DFT results

We ran r²SCAN+D3(BJ)-ATM on the neutral chlorine self-interstitial in rock-salt AgCl [Fm-3m] (32-atom supercell, Ag-rich conditions) and found that its defect formation energy is 2.2 eV.

We ran DFT (PBE) on hR6-CaSi2 and found that its N(E) within ~0.4 eV of E_F is 0.179 states/eV per atom.

When antifluorite Mg2Sn [Fm-3m] is calculated with SCAN, the N(E) within ~0.4 eV of E_F is 0.090 states/eV per atom.

When a substitutional germanium impurity at the bismuth site (site 2 of 3) in Bi3SbTe6 [R3m] (site fraction 1/12) is calculated with r²SCAN+rVV10, the substitution energy is 0.8 eV.

When Rb2Pb2Cl3IBr2 [Pmm2] is calculated with DFT (PBE), the calculated E_gap is 1.7 eV.

We ran PW91 on Ni (111) [Fm-3m] (d_slab = 4.0 Å) and found that its net magnetization is 0.7 μB/atom.

When a freestanding sheet of Sn2S3Se [Pm] (number of layers: 1) is calculated with DFT-LDA (remark: doubtful: it includes the strain energy of another functional's geometry), the cleavage energy E_cl is 0.2 J/m2.

We ran DFT (PBEsol) on CaCl2 (110) [Fm-3m] (d_slab = 9.4 Å) and found that its ionisation energy is 6.3 eV.